Calculated properties

formula; case; method; remark; result
amorphous In-Zn-O with In:Zn = 5:1; "In atom (bonded to 5 O and 1 H; to 6 O without the defect; 2.29 Å from the defect) at an O vacancy holding two H (charge +2; as one H on metal and a hydroxyl; the missing O was bonded to 3 In; nearest metals In at 2.0 Å, In at 2.3 Å, In at 2.7 Å, Zn at 2.8 Å and In at 3.5 Å)"; LAK on r²SCAN geometries; "such values missed their lab check, which had only other elements; a learned potential made the glass"; quadrupole coupling C_Q of ¹¹⁵In -313 MHz
amorphous In-Zn-O with In:Zn = 2:1; "In atom (bonded to 5 O; to 6 O without the defect; 2.36 Å from the defect) at an O vacancy (charge 0; the missing O was bonded to 3 In and 1 Zn; nearest metals In at 1.6 Å, In at 2.1 Å, In at 2.4 Å, Zn at 2.7 Å and In at 3.7 Å)"; r²SCAN; "such values missed their lab check, which had only other elements; a learned potential made the glass; it may ionize in a larger cell"; "quadrupole coupling C_Q of ¹¹⁵In 228 MHz; field-gradient asymmetry η 0.52"